Si(110):F (1 F per top Si), etch step (*Si)(*SiF)2SiF + MeOH(g) → (*Si)(*SiF)2Si(OCH3) + HF(g) (MeOH replacing F), cell area 1.25 nm² | transition-state theory on r²SCAN+rVV10 (remark: this method missed its lab check on barriers) | log base 10 of the number of barrier crossings per second per open site from the gas at 25 °C and 1 Torr -9.9 | log base 10 of the number of barrier crossings per second per open site from the gas at 250 °C and 1 Torr -5.2 | log base 10 of the number of barrier crossings per second per open site from the gas at 600 °C and 1 Torr -2.5 | log10 k (k in s⁻¹, reaction from the adsorbed state, 25 °C) -7.2 | log10 k (k in s⁻¹, reaction from the adsorbed state, 250 °C) 1.1 | log10 k (k in s⁻¹, reaction from the adsorbed state, 600 °C) 5.5